Computed values

compound	method	remark	log10 of the rate constant of the forward reaction in s⁻¹ at 200 °C	log10 of the rate constant of the forward reaction in s⁻¹ at 300 °C	log10 of the rate constant of the forward reaction in s⁻¹ at 400 °C	log10 of the reverse rate coefficient in s⁻¹ per surface site at 300 °C, for unit coverages of the reacting species
Cl-transfer step from adsorbed SiHCl to the Mo(321) surface, SiHCl* → SiH* + Cl*	harmonic transition-state theory on r2SCAN+rVV10//rev-vdW-DF2	the same calculation in rev-vdW-DF2 missed its lab check on barriers	11.8	11.9	12.0	0.4
H-transfer step from adsorbed Ru(C2H5) to the Ru(0001) surface, Ru(C2H5)* → Ru(C2H4)* + H*	harmonic transition-state theory on rev-vdW-DF2	this method missed its lab check on barriers; the barrier may be too low, as DFT didn't follow the whole path	11.9	12.1	12.2	8.9